According to OFR2, trigonal ordered VS1.5Te0.5 in P3m1 has a net magnetic moment of 0.38 μB per atom.
At the GGA-PBEsol level, monoclinic ordered YHf0.75Zr0.25Sb in C2/m shows a volume of 24.2 Å³ per atom.
According to AM05, monoclinic Mn2 Se4 Sn1 in P2/m has a theoretical band gap of 0.00 eV.
At the N12-SX level, cubic Ag1 Pd1 Y2 in Fm-3m shows a theoretical band gap of 0.00 eV.
According to GGA-PBEsol, cubic Au1 Cu1 Lu2 in Fm-3m (in the unit cell of Y2CuAu) (remark: without LO-TO splitting) has a highest zone-center phonon frequency of 107 cm⁻¹.
At the GFN1-xTB (tight binding) level, graphite (carbon) in P6_3/mmc (strained +1.2% in shear between [11-20] and [0001]) shows a lowest optical phonon at the zone centre (negative if imaginary) of 22.04 cm⁻¹.
According to PET-OMat-S+D3(BJ) (machine-learned potential), tetragonal Ag1 B2 Cu1 S4 in I-4 (+2.4% (100) biaxial strain, out-of-plane dimension fixed) has a lowest optical phonon at the zone centre (negative if imaginary) of 56.37 cm⁻¹.
At the GGA-PBEsol level, rhombohedral La2 Rh1 in R-3m (remark: doubtful: it relaxed to a cell whose proportions differ from the given one's by over 8%) shows a resistivity times mean free path, ρλ (mean over directions) of 12.22 10⁻¹⁶ Ω m², a resistivity times mean free path, ρλ (in the basal plane) of 10.73 10⁻¹⁶ Ω m², a resistivity times mean free path, ρλ (along c) of 16.94 10⁻¹⁶ Ω m², a Poisson's ratio (Hill average) of 0.300, a longitudinal speed of sound in a polycrystal of 2.519 km/s and a transverse speed of sound in a polycrystal of 1.347 km/s.
According to HSE06, tetragonal Ca1 F4 Rb2 in I4/mmm has a theoretical smallest direct gap of 7.967 eV.
According to r²SCAN, orthorhombic ordered AlP0.25As0.75 in Pmm2 has a lattice constant a of 3.979 Å, a lattice constant b of 7.959 Å, a lattice constant c of 5.618 Å, a density of 3.394 g/cm³, a mean distance to the nearest neighbour of 2.416 Å and a shortest distance from As to its first shell of neighbours of 2.448 Å.
At the r²SCAN level, trigonal Hf2 Pt1 Se8 Sn1 in P3m1 shows a hole mass (harmonic mean over directions) of 1.177 m_e.
At the GGA-PBEsol level, trigonal C1 Ti6 in P-31m shows a formation energy of -0.24 eV per atom.